Simulation summary

When InAs (F-43m) with 6.25% of the As atoms replaced by Te (1.1×10²¹ cm⁻³) (periodic array of neutral dopants, at the undoped r2SCAN+rVV10 lattice, no spin-orbit coupling) is calculated with HSE06 on r2SCAN geometries (remark: this method missed its lab check), the computed Eg(doped) − Eg(undoped), taken between host-like band edges is 0.034 eV. When β-Ga2O3 (C2/m) with F on 1.11% of the O sites (6.3×10²⁰ cm⁻³) (periodic array of neutral dopants, site beside 3 Ga (1 of them tetrahedral), at the undoped r2SCAN lattice, site symmetry m, no spin-orbit coupling) is calculated with r²SCAN (remark: the same calculation in HSE06 missed its lab check; another form is close in energy, and other methods may prefer it), the computed Eg(doped) − Eg(undoped), taken between host-like band edges is -0.041 eV. When substitutional Si_(1−x)Ge_x (Fd-3m, x = 3.12%, [Ge] = 1.5×10²¹ cm⁻³) (periodic array of neutral dopants, at the undoped r2SCAN lattice, no spin-orbit coupling) is calculated with LAK on r2SCAN geometries (remark: the same calculation in HSE06 missed its lab check), the computed Eg(doped) − Eg(undoped), taken between host-like band edges is -0.012 eV. When InGaZnO4 (space group R3m) doped with 3.1×10²¹ cm⁻³ Sc on 25% of the Ga sites (crystal with Ga and Zn in separate layers, periodic array of neutral dopants, at the undoped r2SCAN lattice, no spin-orbit coupling) is calculated with LAK on r2SCAN geometries (remark: the same calculation in HSE06 missed its lab check), the computed Eg(doped) − Eg(undoped), taken between host-like band edges is 0.246 eV. When 2H-MoTe2 (P63/mmc) with As on 2.08% of the Te sites (5.4×10²⁰ cm⁻³) (bulk layered crystal, periodic array of neutral dopants, at the undoped r2SCAN+rVV10 lattice, no spin-orbit coupling) is calculated with LAK on r2SCAN+rVV10 geometries (remark: the same calculation in HSE06 missed its lab check), the computed Eg(doped) − Eg(undoped), taken between host-like band edges is -0.103 eV. We ran LAK on r2SCAN geometries on SiGe (F-43m) with 6.25% of the Ge atoms replaced by P (1.5×10²¹ cm⁻³) (ordered alloy, periodic array of neutral dopants, at the undoped r2SCAN lattice, no spin-orbit coupling) (remark: the same calculation in HSE06 missed its lab check) and found that its computed Eg(doped) − Eg(undoped), taken between host-like band edges is 0.004 eV. We ran TASK on r2SCAN geometries on 4H-SiC (P63mc) with P on 0.781% of the Si sites (3.8×10²⁰ cm⁻³) (periodic array of neutral dopants, site beside 4 C (quasi-cubic), at the undoped r2SCAN lattice, site symmetry 3m, no spin-orbit coupling) (remark: the same calculation in HSE06 missed its lab check; another form is close in energy, and other methods may prefer it) and found that its computed Eg(doped) − Eg(undoped), taken between host-like band edges is -0.026 eV. We ran HSE06 on r2SCAN geometries on 3C-SiC (space group F-43m) doped with 1.5×10²¹ cm⁻³ P occupying 3.12% of the C sites (periodic array of neutral dopants, at the undoped r2SCAN lattice, no spin-orbit coupling) (remark: this method missed its lab check) and found that its computed Eg(doped) − Eg(undoped), taken between host-like band edges is -0.139 eV. When 3C-SiC (space group F-43m) doped with 3.0×10²¹ cm⁻³ P occupying 6.25% of the Si sites (periodic array of neutral dopants, at the undoped r2SCAN lattice, no spin-orbit coupling) is calculated with r²SCAN (remark: the same calculation in HSE06 missed its lab check), the computed Eg(doped) − Eg(undoped), taken between host-like band edges is -0.005 eV. We ran r²SCAN on InAs (F-43m) with 6.25% of the As atoms replaced by P (1.1×10²¹ cm⁻³) (periodic array of neutral dopants, at the undoped r2SCAN+rVV10 lattice, no spin-orbit coupling) (remark: the same calculation in HSE06 missed its lab check) and found that its computed Eg(doped) − Eg(undoped), taken between host-like band edges is 0.021 eV. When InGaZnO4 (space group R3m) doped with 1.4×10²¹ cm⁻³ Zr on 11.1% of the Ga sites (crystal with Ga and Zn in separate layers, periodic array of neutral dopants, at the undoped r2SCAN lattice, no spin-orbit coupling) is calculated with r²SCAN (remark: the same calculation in HSE06 missed its lab check), the computed Eg(doped) − Eg(undoped), taken between host-like band edges is 0.114 eV. When bulk ZnO (P63mc) in which gallium occupies 2.78% of the zinc positions (impurity density 1.2×10²¹ cm⁻³) (periodic array of neutral dopants, at the undoped r2SCAN lattice, no spin-orbit coupling) is calculated with HSE06 on r2SCAN geometries (remark: this method missed its lab check), the computed Eg(doped) − Eg(undoped), taken between host-like band edges is -0.174 eV. When 2H-phase WS2 (P63/mmc) with 4.17% Ta-for-W substitution (dopant concentration 7.7×10²⁰ cm⁻³) (bulk layered crystal, periodic array of neutral dopants, at the undoped r2SCAN+rVV10 lattice, no spin-orbit coupling) is calculated with r2SCAN on r2SCAN+rVV10 geometries (remark: the same calculation in HSE06 missed its lab check), the computed Eg(doped) − Eg(undoped), taken between host-like band edges is -0.045 eV. We ran r²SCAN on germanium (space group Fd-3m) substitutionally doped with tin to 8.1×10²⁰ atoms/cm³ (1.85 atomic percent) (periodic array of neutral dopants, at the undoped r2SCAN lattice, no spin-orbit coupling, conduction band edge taken at L) (remark: the same calculation in HSE06 missed its lab check; other states lie between the host-like edges; the band edge that is followed isn't the host's outermost in this method) and found that its computed Eg(doped) − Eg(undoped), taken between host-like band edges is -0.007 eV. We ran TASK on r2SCAN geometries on InAs (F-43m) with Te on 3.12% of the As sites (5.6×10²⁰ cm⁻³) (periodic array of neutral dopants, at the undoped r2SCAN+rVV10 lattice, no spin-orbit coupling) (remark: the same calculation in HSE06 missed its lab check) and found that its computed Eg(doped) − Eg(undoped), taken between host-like band edges is 0.025 eV. We ran HSE06 on r2SCAN geometries on GaN (P63mc) with Si on 6.25% of the Ga sites (2.7×10²¹ cm⁻³) (periodic array of neutral dopants, at the undoped r2SCAN lattice, no spin-orbit coupling) (remark: this method missed its lab check) and found that its computed Eg(doped) − Eg(undoped), taken between host-like band edges is -0.274 eV.